HSE06 run on rhombohedral GeVTe₃ (space group #148), at the lattice parameters of GeCrTe₃ finished: largest local magnetic moment (spin contribution) = 2.113 μ_B
PET-OMat-S (machine-learned potential) run on Pd5SiP (space group P4/mmm) finished: lowest zone-center optical phonon frequency (negative if imaginary) = 75.16 cm⁻¹
r²SCAN run on Sc2Cu3Zn (space group P-3m1), on the lattice of Sc2Ir3Zn finished: ⟨d_NN⟩ = 2.661 Å, ⟨d_NN⟩ (Cu site, 8-fold coordination) = 2.725 Å
r²SCAN run on orthorhombic Sn₄V₃Ta (space group #38) finished: formation energy per atom = 0.02 eV/atom
RS-DDH run on BaTaNbO6 (space group Cm), +0.75% uniaxial strain along [001] finished: theoretical minimum vertical band gap = 6.183 eV
PET-MAD-S 1.6 (machine-learned potential) run on Hf2TiAg (space group P4/mmm) finished: lowest zone-center optical phonon frequency (negative if imaginary) = 87.94 cm⁻¹
SCAN+rVV10 run on rhombohedral IrRbF₆ (space group #166) finished: magnetic moment per atom = 0.00 Bohr magnetons per atom
r²SCAN run on CsSeO4 (space group P-1) finished: volume per atom = 19.8 Å³ per atom